Computed values

According to DFT-PBEsol, monoclinic Ba₂In₃Bi₂ (space group C2/m) has a lowest zone-center optical phonon frequency (negative if imaginary) of 35.62 1/cm. At the rev-vdW-DF2 level, a neutral Se interstitial (Seᵢ) in orthorhombic La₃GeSe₂ (space group Immm) (30-atom supercell) shows a density of states N(E) averaged over approximately EF ± 0.4 eV of 0.345 states/eV per atom. According to DFT-PBEsol, the (100) orthorhombic KNi₂Sb₂P₂ surface (space group Immm) (t_film = 9.4 Å) has a work function φ of 3.89 eV. According to HSEsol, the (10-10) hexagonal ZrRhAs surface (space group P-62m) (t_film = 11.5 Å) (remark: doubtful: the cell's symmetry or starting geometry may have kept it from a lower structure) has a work function φ of 3.51 eV. At the DFT-PBEsol level, a neutral K-site vacancy (V_K) in tetragonal CsKIn₂Pb₂ (space group P4mm) (24-atom supercell) (remark: doubtful) shows a density of states N(E) averaged over approximately EF ± 0.4 eV of 0.398 states/eV per atom. At the DFT-r2SCAN level, the (10-10) surface of Ti5Co (space group P63/mmc) (9.4 Å film) shows a calculated energy gap of 0.00 eV. At the r²SCAN+SOC level, Al substituting for Mg in MgTiTa (space group P4/nmm) (25% Al) shows a density of states N(E) averaged over approximately EF ± 0.4 eV of 0.893 states/eV per atom. According to vdW-DF3-opt1, the (11-20) rhombohedral CaZnPH surface (space group R-3m) (t_film = 9.9 Å) has an E_vac − E_VBM of 4.16 eV. At the DFT-HSE06 level, Ge incorporated on the Sn sublattice (Ge_Sn) in cubic Rh₇Sn (space group Fm-3m) (site fraction 1/4) shows a substitution energy E_sub of -0.16 eV. At the N12 level, chalcopyrite ZnSnP2 (space group I-42d) shows a calculated largest energy gap near the Fermi level of 1.060 eV and a calculated ε(lowest unoccupied) − ε(highest occupied) of 1.060 eV. Experiment gives it a band gap of 1.66 eV (chalcopyrite, at Γ). According to DFT-r2SCAN, B incorporated on the C sublattice (B_C) (site 1 of 2) in monoclinic GeSi₁₁C₂ (space group Cm) (site fraction 1/6) has an a-axis lattice constant of 16.01 Å, a b of 3.601 Å, a lattice parameter c of 8.992 Å, a ⟨d⟩ from the doped site to its 4 NNs of 2.092 Å and a ΔV/V (per-atom volumes) of 0.572 %. According to DFT-HSE06, the (10-10) rhombohedral BaLaTe₂ surface (space group R-3m) (t_film = 4.0 Å) has a work function φ of 2.71 eV. At the DFT-r2SCAN level, hexagonal SrLa₂Cu₆ (space group P6/mmm) shows an a-axis lattice constant of 7.437 Å, a lattice parameter c of 3.947 Å, a calculated density of 6.559 g/cm³, an average nearest-neighbor distance ⟨dNN⟩ of 2.689 Å and a shortest interatomic distance of 2.449 Å. At the DFT-PBEsol level, a neutral Ag-site vacancy (V_Ag) in orthorhombic Au₃Ag₂In (space group Pmmn) (24-atom supercell) shows a density of states N(E) averaged over approximately EF ± 0.4 eV of 0.279 states/eV per atom. According to DFT-PBEsol, tetragonal YZrN₂ (space group P4/mmm) has an elastic stiffness constant C13 of 91.74 GPa, an elastic stiffness constant C33 of 479.9 GPa, an elastic stiffness constant C44 of 144.5 GPa, a Poisson's ratio from the Hill-averaged bulk and shear moduli of 0.209, a polycrystalline longitudinal elastic wave velocity vl of 7.992 km/s and a transverse wave speed cT in a polycrystalline solid of 4.845 km/s. According to OFR2, the (0001) hexagonal Co₂Sn₃ surface (space group P6₃/mmc) (t_film = 18.9 Å) has a density of states N(E) averaged over approximately EF ± 0.2 eV of 0.720 states/eV per atom.